Computed values

* m-hafnium oxide, H at an interstitial site adjacent to In at the Hf position, net magnetization 1 μB (q = -1), 0 μB (q = -2), metastable geometry for q = -1: HISS (remark: one charge is never the lowest (negative U); the pair isn't bound at some charges; this method missed its lab check) (2-/1-) double acceptor level above the valence band 3.49 eV, (2-/1-) double acceptor level below the conduction band 3.09 eV